Within HSEsol, Ge4S7Se [R3m] (on the lattice of Sn4S7Se) (remark: doubtful: the step to a band edge, which was taken from another method's bands, may not hold here) is found to have a computed direct gap Eg,dir of 0.665 eV.

Within GW (G0W0@PBE), SiGe [I-4m2] (+3% uniaxial strain along [110]) is found to have a computed direct gap Eg,dir of 0.829 eV.

Within AM05, trigonal InGaAlN3 [P3m1, no. 156] is found to have a computed direct gap Eg,dir of 0.867 eV.

monoclinic zirconium orthosilicate [P2_1, no. 4] (in the unit cell of ZrTiO4) was studied in PBE, where its computed direct gap Eg,dir equals 4.332 eV.